DFT results

tantalum chromium vanadium carbide (Ta3CrVC5) (space group R3m)
functional: r²SCAN
magnetic moment per atom: 0.19 μB/atom